We ran DFT-PBEsol on the band of the Si-O stretch of OH bonded to Si (mixed with the bend of OH bonded to Ge; motion of the slab's own bonds; 4 modes per cell) at the reacting site before the step Ge-O-H* + Hf(NMe2)4 → Ge-O-Hf(NMe2)3* + HNMe2 (earlier: GeCl4 binds at O-H and loses Cl as HCl, then H2O replaces the grafted group's Cl with OH, releasing HCl (three times)) on hydroxylated α-cristobalite SiO2(101) (single silanols, 4.9 OH/nm²) (supercell cross-section 1.6 nm²) (remark: not checked against measurements) and found that its IR band intensity per simulation cell (electric field along the surface normal) is 180 km/mol.